DFT results

Compound; Space group; Theory; Calculated smallest direct gap [eV]
InAlGa4N6; Cmmm; GW (G₀W₀@r²SCAN); 2.527